First-principles data

Q: What does r2SCAN+rVV10 give for vacancy-compensated Ba-doped Hf0.5Zr0.5O2 in the antipolar Pbca structure, 3.12% Ba on cation sites, 1.56% V_O on O sites (epitaxially strained to the (111) plane of the polar phase at +1% biaxial strain, in its own lowest-energy orientation, single Zr16Hf15BaO63 SQS)?
A: The mean Bader charge of Ba is 1.54 e, the mean Bader charge of Hf is 2.73 e, the mean Bader charge of Zr is 2.69 e and the mean Bader charge of O is -1.36 e.